Computed values

- CaF2 [Fm-3m], Mo on Ca's site: HSE06 hybrid DFT (remark: this charge state isn't settled) distance from the Mo atom to its nearest neighbour, F (charge +4) 1.88 Å, displacement of the Mo atom from the lattice site (charge +4) 0.03 Å, distance from the Mo atom to its nearest neighbour, F (charge +3) 1.97 Å, displacement of the Mo atom from the lattice site (charge +3) 0.02 Å, distance from the Mo atom to its nearest neighbour, F (charge +2) 2.07 Å, displacement of the Mo atom from the lattice site (charge +2) 0.00 Å